1. CrSi4O10 [P-1]: r2SCAN+U atomic volume 15.3 Å³ per atom
2. CsAgTcCl6 [P-31c]: r2SCAN+rVV10 average QTAIM atomic volume of Cs 38.8 Å3, average QTAIM atomic volume of Ag 19.8 Å3, average QTAIM atomic volume of Tc 12.4 Å3, average QTAIM atomic volume of Cl 31.0 Å3
3. SrCdMnF6 [P42nm]: r2SCAN+U m_e* 0.55 m0
4. YScIr2 [Fm-3m]: DFT-r2SCAN reflectivity at 450 nm 28 %, reflectivity at 550 nm 54 %, reflectivity at 633 nm 66 %, reflectivity at 650 nm 68 %